Simulation summary

SiO2/4H-SiC (polar faces), Si atom (bonded to 3 C at 1.82 to 1.83 Å; 2.1 Å from the defect's centre; 6.1 Å into the 4H-SiC from the interface at the C face (000-1) of 4H-SiC) at a C vacancy (charge +2; 6.4 Å into the 4H-SiC from the interface at the Si face (0001) of 4H-SiC) in a stack / HSE06 ΔSCF (remark: atoms' shifts narrowly missed their lab check; one small model of the interface; the frozen core made Si's shifts 12% too large in test molecules) / Si 2p binding energy minus its average over interior sites of the 4H-SiC without the defect 1.23 eV
Si(001)–Si4O5N2 interface, Si atom (bonded to 2 O at 1.60 to 1.75 Å and 2 N at 1.67 Å; 1.6 Å from the defect's centre; 1.0 Å into the amorphous Si4O5N2 from the interface) at an N vacancy (charge +1; 0.4 Å into the amorphous Si4O5N2 from the interface) in a stack / HSE06 ΔSCF (remark: atoms' shifts narrowly missed their lab check; one small model of the interface; atoms move off their sites; the frozen core made Si's shifts 12% too large in test molecules; includes this model's interface dipole) / binding-energy shift of the Si 2p photoemission line from its mean position in the defect-free Si interior 3.77 eV
zircon-type hafnium silicate, H interstitial neighboring a Si antisite on the Hf site, charge +1, atom: Si with 5 O at 1.69 to 1.96 Å and 1 Si at 2.53 Å, part of the defect / r²SCAN ΔSCF (remark: such values missed their lab check; the frozen core may make Si's shifts 10 to 20% too large) / Si 2p binding energy shift with respect to the pristine bulk 2.64 eV / initial-state component of the silicon 2p XPS chemical shift, referenced to the defect-free host 2.86 eV / final-state term of the Si 2p CLS (referenced to the defect-free bulk) -0.22 eV
4H-SiC [P63mc], interstitial Co, 4H polytype, charge -1, atom: Si with 4 C at 1.88 to 1.95 Å and 1 Co at 2.22 Å, 2.2 Å from the defect / HSE06 ΔSCF on r²SCAN geometries (remark: such values missed their lab check; the frozen core may make Si's shifts 10 to 20% too large) / Si 2p BE shift referenced to the same crystallographic site in the pristine host -0.53 eV / Si 2p core-level binding energy shift relative to the average over Si sites in the perfect crystal -0.51 eV